First-principles data

| Formula | Symmetry | Case | Theory | Remark | Result |
|---|---|---|---|---|---|
| Bi₂CaS₄ | - | neutral Bi vacancy (V_Bi) in a sheet, 28 atoms/cell | HISS | doubtful | electron affinity 5.0 eV |
| BaPtGa | P213 | neutral Ga vacancy, 24-atom cell, from the pure elements | optB88-vdW | doubtful: it includes the strain energy of another functional's geometry | defect formation enthalpy ΔHf 1.4 eV |
| tetragonal RhNb₄Ti₄ | #139 | neutral Nb-on-Ti antisite (Nb_Ti), 27-atom supercell, referenced to the pure elements | PET-OMat-S (machine-learned potential) | - | defect formation enthalpy ΔHf 0.0 eV |
| tetragonal AlFe₂ | #141 | - | HISS | - | theoretical electronic band gap 0.0 eV |
| orthorhombic PtBi₂ (platinum dibismuthide) | #58 | (110) slab, 8.6 Å thick film | HISS+SOC | - | work function Φ 4.3 eV |
| hexagonal AlBa₃N₃ | #176 | (11-20) slab, 8.0 Å thick film | r2SCAN+D3(BJ)-ATM+SOC | - | E_surf 1.0 J/m^2 |
| orthorhombic Y₂CsF₇ | #65 | neutral F vacancy (V_F) (site 1 of 3), 40-atom supercell, referenced to the pure elements | r2SCAN+D3(BJ) | - | defect formation enthalpy ΔHf 6.9 eV |
| rhombohedral Al₃Ni₄Hf | #166 | Si at the Al position (Si_Al) (8-fold site), substitution level 1/12 | SOGGA | doubtful: it includes the strain energy of another functional's geometry | substitution energy 0.1 eV |
| orthorhombic Cu₂La₂O₅ | #55 | (100) slab, 10.8 Å thick film | GGA-PBEsol | - | E_surf 1.5 J/m^2 |
| hexagonal Ag₄PdSr | #187 | neutral Sr vacancy (V_Sr), 36 atoms/cell | GGA-PBEsol | - | density of states within about 0.4 eV of the Fermi energy 0.275 states/eV per atom |
| tetragonal CdAs₂ (cadmium diarsenide) | #98 | Bi at the As position (Bi_As), substitution level 1/16 | rVV10 | doubtful: it includes the strain energy of another functional's geometry | substitution energy 0.4 eV |
| orthorhombic LiNa₄I₅ | #71 | neutral I vacancy (V_I) (site 1 of 3), 50 atoms/cell | DD-r2SCANH | - | theoretical max. energy gap near EF 3.704 eV; theoretical energy separation between the highest filled and lowest empty states 1.788 eV; net spin magnetic moment per cell 1 μB; max. atomic spin moment ms 0.011 μB |